Al1 As1 (F-43m), compressed along the [100] axis, cell otherwise free to relax by r²SCAN => shortest Al–As bond length at peak stress among bonds present in the unstrained crystal 2.46 Å, max. Al-As interatomic distance at max. stress (zero-strain neighbor list) 2.46 Å